When ZnSb₂ in P4₁2₁2 (temperature: 600, bands: hse06, doping: 19) is calculated with r²SCAN's bands fitted to HSE06's (with spin-orbit coupling), the band gap (+) or band overlap (−) of the band structure used, in HSE06 with SOC is 1.20 eV.
When β-HgS in F-43m is calculated with r²SCAN's bands fitted to HSE06's (with spin-orbit coupling), the band gap (+) or band overlap (−) of the band structure used, in HSE06 with SOC is 0.37 eV.
When ordered ScTe₀.₅S₀.₅ in R3m is calculated with r²SCAN's bands fitted to HSE06's (with spin-orbit coupling), the band gap (+) or band overlap (−) of the band structure used, in HSE06 with SOC is -0.24 eV.
When PbSnPoTe in R3m (temperature: 300, bands: hse06, doping: 20) is calculated with r²SCAN's bands fitted to HSE06's (with spin-orbit coupling), the band gap (+) or band overlap (−) of the band structure used, in HSE06 with SOC is -0.09 eV.
When Cs₂PtTe₂ in Immm (temperature: 600, bands: hse06, doping: 21) is calculated with r²SCAN's bands fitted to HSE06's (with spin-orbit coupling), the band gap (+) or band overlap (−) of the band structure used, in HSE06 with SOC is 1.74 eV.
We ran r²SCAN's bands fitted to HSE06's (with spin-orbit coupling) on strontium peroxide (SrO₂) in Pna2₁ and found that its band gap (+) or band overlap (−) of the band structure used, in HSE06 with SOC is 5.42 eV.
When Li₃ScTi₄Co₂Ni₃Ge₅ in P1 is calculated with r²SCAN's bands fitted to HSE06's (with spin-orbit coupling), the band gap (+) or band overlap (−) of the band structure used, in HSE06 with SOC is 1.20 eV.
We ran r²SCAN's bands fitted to HSE06's (with spin-orbit coupling) on BiGeTe₃ in R-3 (temperature: 900, bands: hse06, doping: 20) and found that its band gap (+) or band overlap (−) of the band structure used, in HSE06 with SOC is 0.36 eV.